formula	space group	case	functional	remark	result	experiment
gallium(III) nitride (GaN)	-	-	PW91	-	bulk modulus B0 185 GPa	bulk modulus 194 GPa (hexagonal, Voigt average of measured single-crystal stiffnesses)
indium gallium aluminum arsenide (In2GaAl3As6)	Cm	(010) biaxial strain, ε = -1%	DFT-PBE	-	atomic volume 25.1 Å³/atom	-
chromium molybdenum oxide (CrMo3O12)	Pm	-	rVV10	-	direction-averaged hole mass mh (harmonic mean) 1.838 m0	-
Cd3HgSTe3	Pmm2	-	r2SCAN+SOC	-	calculated band gap 0.38 eV	-
cubic barium tin oxide	-	-	rigid-ion Morse (force field)	-	total energy with respect to the Imma structure 0.00 meV/atom	-
ordered Ta0.25Nb0.75N	C2	under +0.75% shear between [100] and [001]	MACE-MPA-0 (machine-learned potential)	-	strain energy per atom 0.375 meV/atom; stress in shear 1.476 GPa	-
lutetium gallium aluminum oxide (Lu2GaAlO6)	Cm	-	PBE0@PBE	-	calculated band gap 4.78 eV	-
ordered HgSe0.5Te0.5	P2	-	HSE06@PBE	-	calculated band gap 0.77 eV	-
FePt2Ni intermetallic	P4/mmm	-	DFT (LDA)	-	magnetic moment per atom 1.10 μB/atom	-
hafnium niobium titanium oxide (HfNbTi2O8)	Pmmm	-	optB88-vdW	-	D(E) averaged from about 0.4 eV below to about 0.4 eV above EF 0.465 states/eV per atom	-
Au3In4Sn2 intermetallic	P-3m1	+0.75% strain applied along the [0001] axis	DFT-PBEsol	-	calculated band gap 0.00 eV	-
cobalt tin oxide (Co7SnO12)	R-3	-	PBE+U	-	cell parameter a 10.11 angstrom; cell length c 6.224 angstrom	-
WAl intermetallic	Cmmm	-	DFT (LDA)	-	D(E) averaged from about 0.2 eV below to about 0.2 eV above EF 0.462 states/eV per atom; mean carrier speed at the Fermi energy 7.361 10⁵ m/s	-
Mn2FeCo3Ni6	Pmm2	-0.8% biaxial strain in the (001) plane	DFT-PBE	-	D(E) averaged from about 0.4 eV below to about 0.4 eV above EF 1.076 states/eV per atom; spin polarization ratio near the Fermi energy -15.51 %; largest atomic spin magnetic moment 3.029 Bohr magnetons; strain energy per atom 1.176 meV/atom; mean biaxial stress (tension positive) -1.919 GPa	-
cubic double perovskite barium magnesium tungstate	-	-4.5% strain applied along the [001] axis	DFT-PBE	-	lowest q = 0 optical phonon frequency ν_opt (minus sign if imaginary) 92.07 cm^-1; relative permittivity εr (electronic contribution, averaged over directions) 4.521; directionally averaged long-wavelength refractive index 2.126; Δn (ne − no) -0.014	-
In2AlBZrO6	R3m	-	DFT-PBE	-	atomic volume 15.3 Å³/atom	-
Sr2ZnMoO6	Fm-3m	-3% biaxial strain in the (110) plane	LDA (VWN)	doubtful	direction-averaged hole mass mh (harmonic mean) 0.695 m0	-
bismuth arsenide (BiAs)	P63mc	-	DFT-PBE	doubtful: so small a gap may close between the k-points	calculated band gap 0.04 eV	-
WMo3S6Se2	P3m1	(0001) biaxial strain, ε = +4.5%	PBE+D3(BJ)	-	atomic volume 19.2 Å³/atom	-
zirconium molybdenum oxide (ZrMoO5)	Pm	(010) biaxial strain, ε = +2%	DFT-PBEsol	-	direction-averaged hole mass mh (harmonic mean) 1.901 m0; strain energy per atom 9.414 meV/atom; mean biaxial stress (tension positive) 5.532 GPa	-
Ag2Fe2B2O7	Cc	-	DFT (r2SCAN)	-	largest atomic spin magnetic moment 4.010 Bohr magnetons	-
SnGe2O6	C2/c	-	DFT-PBEsol	without LO-TO splitting	highest phonon wavenumber at q = 0 (without LO–TO splitting) 941 cm^-1	-
ordered Ge0.5Si0.5O2	P21	-	MACE-MPA-0 (machine-learned potential)	-	atomic volume 15.9 Å³/atom	-
ZrSn2GeSi2N8	Pm	-3% strain applied along the [001] axis	DFT-PBE	-	calculated lowest direct bandgap 1.420 eV	-
CdZn3S2Te2	Cmm2	(010) biaxial strain, ε = -1%	HSE06@PBE	-	calculated band gap 1.46 eV	-
BaSrZrTiO6	F-43m	-	DFT-PBEsol	-	average electron effective mass 0.57 m0	-
SnZnTeSe	R3m	-	hybrid DFT (HSE06)	-	calculated band gap 0.58 eV	-
nickel germanate (Ni2GeO4)	Fd-3m	(001) in-plane biaxial strain of +1.6%, no out-of-plane cell relaxation	DFT-PBEsol	-	direction-averaged hole mass mh (harmonic mean) 1.613 m0; largest atomic spin magnetic moment 1.543 Bohr magnetons; strain energy per atom 6.662 meV/atom; mean biaxial stress (tension positive) 6.826 GPa	unstrained Ni2GeO4 (spinel, Fd-3m): ordered moment 2.2 μB (for Ni, neutron diffraction)
magnesium aluminum titanium oxide (MgAl2TiO6)	R-3	-	DFT-PBEsol	-	lowest q = 0 optical phonon frequency ν_opt (minus sign if imaginary) 185.2 cm^-1; relative permittivity εr (electronic contribution, averaged over directions) 4.308; directionally averaged long-wavelength refractive index 2.075; Δn (ne − no) 0.274	-
L21 Co2VSi	-	-	DFT-PBE	-	C12 185.1 GPa; C44 134.0 GPa; largest atomic spin magnetic moment 1.084 Bohr magnetons; VRH Poisson's ratio 0.316; longitudinal acoustic velocity (polycrystalline average) 6.929 km/s; polycrystalline shear wave velocity 3.593 km/s	-
AuBiTe2	P3m1	-	DFT (LDA)	-	D(E) averaged from about 0.2 eV below to about 0.2 eV above EF 0.308 states/eV per atom	-
tin platinum cobalt oxide (SnPtCo2O4)	C2/m	(001) biaxial strain, ε = +0.8%	DFT-PBEsol	-	distance from cobalt to the furthest atom in its first coordination sphere 1.923 angstrom; ε⊥ (normal to the (001) plane) -0.744 %	-